{"formula": "the reaction CCHCHCCCHO* → CCHCHCCCO* + H* on Rh(211)", "xc": "r²SCAN+rVV10//rev-vdW-DF2", "remark": "not checked against measurements; the slab's lower magnetic state isn't used", "reaction energy (each species adsorbed separately) [eV]": -0.07}
{"formula": "gaseous Bi(OH)", "xc": "PBE0-D3(BJ)", "Bi-O distance (centre to ligand) [Å]": 2.073, "intrinsic atomic orbital charge on the central Bi [e]": 0.46, "Bader charge on the central Bi [e]": 0.58}